{"compound": "CaBe₂Te₂", "space_group": "R3̄m", "method": "r2SCAN+rVV10", "bulk modulus K [GPa]": 42}
{"compound": "CuVO₃(110) slab", "space_group": "C2/c", "method": "r2SCAN+U", "E_ads (H₂O, metal/metalloid ion site) [eV]": -0.49, "E_ads (CO, metal/metalloid ion site) [eV]": -1.14, "ΔΔE_ads(CO − H₂O) at a metal/metalloid ion site [eV]": -0.65}